## Si in Fd-3m, cubic, silver interstitial at the 90° Shockley partial, Burgers vector 1/6⟨112⟩, line along ⟨110⟩, glide plane (111), core structure: glide set, with the double-period reconstruction, one defect per 15.4 Å of line
HSE06 on r2SCAN geometries results
remark: not checked against measurements
equilibrium charge state q at the dislocation core for EF = E_VBM + Eg/2: 1 e
lowest-formation-energy charge state in the bulk crystal, EF at midgap: 1 e
Fermi level above the bulk VBM at which the defect at the core changes between charge states +1 and 0: 0.89 eV